Calculated properties

formula & space group & method & energy separation between the two highest valence bands [eV] \\
\hline
BaAlSbSe$_{4}$ & P2$_{1}$/m & r²SCAN+rVV10 & 0.10 \\
Li2CdHfF8 & I-4 & r2SCAN & 0.00 \\
C$_{12}$H$_{10}$CdN$_{6}$O$_{3}$ & P$\bar{1}$ & r²SCAN+rVV10 & 0.00 \\
scheelite-type LiErF$_{4}$ & - & r2SCAN & 0.00 \\
Tl$_{3}$Y$_{2}$BiS$_{6}$ & C2/m & r²SCAN+rVV10 & 0.96 \\
GaGeBr$_{3}$ & Cmcm & r²SCAN+rVV10 & 0.35 \\
Na$_{2}$CdSnCl$_{6}$ & R3 & r²SCAN+rVV10 & 1.50 \\
NaCaOF & P4/mmm & r2SCAN & 0.00 \\
C$_{26}$H$_{26}$O$_{8}$ & P$\bar{1}$ & r²SCAN+rVV10 & 0.16 \\
C10H9NO3S & P-1 & r²SCAN+rVV10 & 0.02 \\
GaPO$_{4}$ & C222$_{1}$ & r2SCAN & 0.00 \\
(ClO$_{2}$)SbF$_{6}$ & P2/c & r²SCAN+rVV10 & 0.00 \\
KSbBrF3 & P-1 & r2SCAN & 0.09 \\
Rb$_{2}$UOS$_{3}$ & Immm & r²SCAN+rVV10 & 0.51 \\
C$_{17}$H$_{16}$Cl$_{2}$N$_{2}$ & P$\bar{1}$ & r²SCAN+rVV10 & 0.18 \\
Ra5SrO6 & C2/m & r2SCAN & 0.12 \\
S & Fddd & r²SCAN+rVV10 & 0.44 \\
C$_{9}$H$_{18}$CoN$_{3}$OS$_{2}$ & P$\bar{1}$ & r²SCAN+rVV10 & 0.02 \\
K$_{2}$TiOS$_{2}$ & C2/c & r2SCAN & 0.44 \\
ringwoodite (Mg$_{2}$SiO$_{4}$) & - & r2SCAN & 0.00 \\
HgGaSeCl & P3m1 & r²SCAN+rVV10 & 2.15 \\
SbAsTe$_{3}$ & C2/m & r²SCAN+rVV10 & 0.37 \\
protoamphibole Mg$_{7}$Si$_{8}$O$_{22}$F$_{2}$ & - & r2SCAN & 0.00 \\
Ba$_{2}$HgO$_{2}$Br$_{2}$ & C2/m & r²SCAN+rVV10 & 0.00 \\
Sr(AsF6)F & P-1 & r2SCAN & 0.03 \\
BaSrAg2Sb2 & P-3m1 & r²SCAN+rVV10 & 0.00 \\
TlAtCl$_{4}$ & Fddd & r²SCAN+rVV10 & 0.50 \\
CaGe(BO$_{3}$)$_{2}$ & R$\bar{3}$ & r2SCAN & 0.01 \\
C$_{12}$H$_{8}$CuN$_{5}$S$_{2}$ & P$\bar{1}$ & r²SCAN+rVV10 & 0.04 \\
KCrO3F & P1 & r2SCAN & 0.06 \\
CoGeTe & Pbca & r2SCAN & 0.16 \\
Na3Ba2PaS6 & C2/m & r²SCAN+rVV10 & 0.13 \\